* isolated Rh⁰–Pd⁰ atom pair, most stable electronic state found: scalar-relativistic r²SCAN energy spacing of the two most stable electronic configurations identified at an interatomic distance of 0.35 Å 0.62 eV, energy spacing of the two most stable electronic configurations identified at an interatomic distance of 0.45 Å 0.03 eV, energy spacing of the two most stable electronic configurations identified at an interatomic distance of 0.5 Å 0.17 eV, energy spacing of the two most stable electronic configurations identified at an interatomic distance of 0.6 Å 0.47 eV, energy spacing of the two most stable electronic configurations identified at an interatomic distance of 0.7 Å 0.32 eV, energy spacing of the two most stable electronic configurations identified at an interatomic distance of 0.8 Å 0.72 eV
* isolated Sc⁰–Sn⁰ atom pair, most stable electronic state found: scalar-relativistic r²SCAN energy spacing of the two most stable electronic configurations identified at an interatomic distance of 1.4 Å 0.15 eV, energy spacing of the two most stable electronic configurations identified at an interatomic distance of 1.5 Å 0.36 eV, energy spacing of the two most stable electronic configurations identified at an interatomic distance of 1.6 Å 0.72 eV, energy spacing of the two most stable electronic configurations identified at an interatomic distance of 2 Å 0.60 eV, energy spacing of the two most stable electronic configurations identified at an interatomic distance of 2.2 Å 0.12 eV, energy spacing of the two most stable electronic configurations identified at an interatomic distance of 2.4 Å 0.16 eV
* isolated Li⁰–Mo⁰ atom pair, most stable electronic state found: scalar-relativistic r²SCAN energy spacing of the two most stable electronic configurations identified at an interatomic distance of 0.1 Å 0.54 eV, energy spacing of the two most stable electronic configurations identified at an interatomic distance of 0.125 Å 0.62 eV, energy spacing of the two most stable electronic configurations identified at an interatomic distance of 0.15 Å 0.59 eV, energy spacing of the two most stable electronic configurations identified at an interatomic distance of 0.2 Å 0.56 eV, energy spacing of the two most stable electronic configurations identified at an interatomic distance of 0.25 Å 0.82 eV, energy spacing of the two most stable electronic configurations identified at an interatomic distance of 0.45 Å 0.55 eV
* isolated Ru⁰–Rh⁰ atom pair, most stable electronic state found: scalar-relativistic r²SCAN energy spacing of the two most stable electronic configurations identified at an interatomic distance of 0.7 Å 0.03 eV, energy spacing of the two most stable electronic configurations identified at an interatomic distance of 0.8 Å 0.26 eV, energy spacing of the two most stable electronic configurations identified at an interatomic distance of 0.9 Å 0.28 eV, energy spacing of the two most stable electronic configurations identified at an interatomic distance of 1 Å 0.04 eV, energy spacing of the two most stable electronic configurations identified at an interatomic distance of 1.1 Å 0.24 eV, energy spacing of the two most stable electronic configurations identified at an interatomic distance of 1.2 Å 0.48 eV
* isolated H⁰–Al⁰ atom pair, most stable electronic state found: scalar-relativistic r²SCAN energy spacing of the two most stable electronic configurations identified at an interatomic distance of 0.05 Å 0.28 eV, energy spacing of the two most stable electronic configurations identified at an interatomic distance of 0.07 Å 0.46 eV, energy spacing of the two most stable electronic configurations identified at an interatomic distance of 0.1 Å 0.67 eV, energy spacing of the two most stable electronic configurations identified at an interatomic distance of 0.125 Å 0.77 eV, energy spacing of the two most stable electronic configurations identified at an interatomic distance of 0.15 Å 0.81 eV, energy spacing of the two most stable electronic configurations identified at an interatomic distance of 0.2 Å 0.77 eV
* isolated V⁰–Bi⁰ atom pair, most stable electronic state found: scalar-relativistic r²SCAN energy spacing of the two most stable electronic configurations identified at an interatomic distance of 0.3 Å 0.43 eV, energy spacing of the two most stable electronic configurations identified at an interatomic distance of 0.45 Å 0.95 eV, energy spacing of the two most stable electronic configurations identified at an interatomic distance of 0.5 Å 0.43 eV, energy spacing of the two most stable electronic configurations identified at an interatomic distance of 1.1 Å 0.52 eV, energy spacing of the two most stable electronic configurations identified at an interatomic distance of 1.2 Å 0.06 eV, energy spacing of the two most stable electronic configurations identified at an interatomic distance of 1.3 Å 0.61 eV
* isolated Li⁰–C⁰ atom pair, most stable electronic state found: scalar-relativistic r²SCAN energy spacing of the two most stable electronic configurations identified at an interatomic distance of 1.1 Å 0.55 eV, energy spacing of the two most stable electronic configurations identified at an interatomic distance of 1.2 Å 0.47 eV
* an isolated pair of neutral Zn and Cs atoms, lowest electronic state found: scalar-relativistic r²SCAN energy spacing of the two most stable electronic configurations identified at an interatomic distance of 3.25 Å 0.27 eV, energy spacing of the two most stable electronic configurations identified at an interatomic distance of 3.5 Å 0.45 eV, energy spacing of the two most stable electronic configurations identified at an interatomic distance of 3.75 Å 0.60 eV